First-principles data

Within HSE06 hybrid DFT, HgZrS2 (P2/m) is found to have a computed energy gap including spin-orbit interaction of 0.00 eV.
Within r2SCAN meta-GGA, HfZrBiP (P-3m1) is found to have a computed energy gap including spin-orbit interaction of 0.00 eV.
Within HSE06 hybrid DFT, ZnNb6Te8 (zinc niobium telluride) (P-3) is found to have a computed energy gap including spin-orbit interaction of 0.00 eV.
Within r2SCAN meta-GGA, Rh2CuSn (P4/mmm) is found to have a computed energy gap including spin-orbit interaction of 0.00 eV.
Ag5GaTe6 (silver gallium telluride) (C2/m) was studied in HSE06 hybrid DFT, where its computed energy gap including spin-orbit interaction equals 0.00 eV.
Ba6As2NTe (P21/c) was studied in r2SCAN+rVV10, where its computed energy gap including spin-orbit interaction equals 0.00 eV.
Within r2SCAN meta-GGA, K4AmNb5O15 (C2/m) is found to have a computed energy gap including spin-orbit interaction of 0.00 eV.
Hf2NbGa (P4/mmm) was studied in r2SCAN meta-GGA, where its computed energy gap including spin-orbit interaction equals 0.00 eV.
CaLaPt2Si2 (calcium lanthanum platinum silicide) (P-3m1) was studied in r2SCAN meta-GGA, where its computed energy gap including spin-orbit interaction equals 0.00 eV.
Ba2SrBiO6 (barium strontium bismuth oxide) (P-31c) was studied in r2SCAN meta-GGA, where its computed energy gap including spin-orbit interaction equals 0.00 eV.
Hf2SeS2 (Immm) was studied in r2SCAN meta-GGA, where its computed energy gap including spin-orbit interaction equals 0.00 eV.
Y6P2Te3Se (C2/m) was studied in HSE06 hybrid DFT, where its computed energy gap including spin-orbit interaction equals 0.00 eV.
RaAgAmS3 (radium silver americium sulfide) (C2/m) was studied in r2SCAN+rVV10, where its computed energy gap including spin-orbit interaction equals 0.00 eV.
Within r2SCAN meta-GGA, Pt2NiGe (platinum nickel germanide) (P4/mmm) is found to have a computed energy gap including spin-orbit interaction of 0.00 eV.
La2Ni3Sb4 (lanthanum nickel antimonide) (P-4m2) was studied in HSE06 hybrid DFT, where its computed energy gap including spin-orbit interaction equals 0.00 eV.
SrMgPd4Sb2 (strontium magnesium palladium antimonide) (R-3m) was studied in r2SCAN meta-GGA, where its computed energy gap including spin-orbit interaction equals 0.00 eV.
the Ba-Pt-Cu-Al compound BaPtCuAl (R3m) was studied in r2SCAN meta-GGA, where its computed energy gap including spin-orbit interaction equals 0.00 eV.
Sr2Pd3SnAs4 (P-4m2) was studied in HSE06 hybrid DFT, where its computed energy gap including spin-orbit interaction equals 0.00 eV.
Within r2SCAN meta-GGA, the Fe-Pd-Pt compound Fe2Pd5Pt5 (C2/m) is found to have a computed energy gap including spin-orbit interaction of 0.00 eV.
Within r2SCAN meta-GGA, Cm5Ru2O12 (C2/m) is found to have a computed energy gap including spin-orbit interaction of 0.47 eV.
Within r2SCAN meta-GGA, the Sr-Ni-Au-Sn compound Sr2NiAu3Sn4 (P-4m2) is found to have a computed energy gap including spin-orbit interaction of 0.00 eV.
Within r2SCAN meta-GGA, the Th-Sc-Zn-Ga compound ThScZn2Ga2 (P-3m1) is found to have a computed energy gap including spin-orbit interaction of 0.00 eV.
NiCo3Te8 (nickel cobalt telluride) (C2/m) was studied in r2SCAN+rVV10, where its computed energy gap including spin-orbit interaction equals 0.00 eV.
the Sc-Mg-Ir-Pt compound ScMgIrPt (F-43m) was studied in r2SCAN meta-GGA, where its computed energy gap including spin-orbit interaction equals 0.00 eV.
Within HSE06 hybrid DFT, Mg2Sn9O13 (magnesium tin oxide) (C2/m) is found to have a computed energy gap including spin-orbit interaction of 0.00 eV.
Within HSE06 hybrid DFT, InHF (C2/m) is found to have a computed energy gap including spin-orbit interaction of 0.00 eV.
Pu3O5N (C2/c) was studied in r2SCAN meta-GGA, where its computed energy gap including spin-orbit interaction equals 0.00 eV.
Within r2SCAN meta-GGA, Pt2ZnAl (P4/mmm) is found to have a computed energy gap including spin-orbit interaction of 0.00 eV.
the Hf-Ti-Mn-Co compound HfTiMnCo (P4mm) was studied in r2SCAN meta-GGA, where its computed energy gap including spin-orbit interaction equals 0.00 eV.
the Sr-Mg-Sn compound SrMgSn (P4/nmm) was studied in r2SCAN meta-GGA, where its computed energy gap including spin-orbit interaction equals 0.00 eV.
CuAgAuIn (F-43m) was studied in r2SCAN meta-GGA, where its computed energy gap including spin-orbit interaction equals 0.00 eV.
PtInSb (platinum indium antimonide) (P4/nmm) was studied in HSE06 hybrid DFT, where its computed energy gap including spin-orbit interaction equals 0.00 eV.